Calculated properties

* La2YO3 in P-3m1: r2SCAN volume 16.0 Å^3/atom
* MgMo3S4 in P-1: r2SCAN+rVV10 calculated Eg 1.31 eV
* Hf3Co8Ga in R3m, (0001) slab: r2SCAN (remark: on the Ga side of (0001), O next to Hf, H to Co and Hf) activation barrier Ea for H2O(ads) dissociation calculated with the r2SCAN functional 0.65 eV, r2SCAN transition-state energy for H2O dissociation -0.123 eV
* Sc5Sb4S in I4/mmm: r2SCAN+rVV10 modulus of rigidity (G) 45 GPa, Young's modulus 114 GPa
* Sr5Ti5O13 in P4/m: r2SCAN modulus of rigidity (G) 80 GPa, Young's modulus 200 GPa
* CuSCN in P63mc, P on S's site: r2SCAN, against HSE06's band edges defect acceptor level above the valence band edge 1.17 eV, deepest defect level measured from the nearest band edge 1.17 eV
* BeGeSb2 in I-42d, C_i: the study of a defect (r2SCAN+rVV10, against HSE06's band edges) energy of formation of the defect with the Fermi energy at the gap centre, in the growth limit that favours it 5.14 eV, energy to form the interstitial from its elemental reservoir at a mid-gap Fermi level 4.25 eV
* Sr3Zn4Ge4 in Immm, (010) slab: r2SCAN+rVV10 work function φ 3.74 eV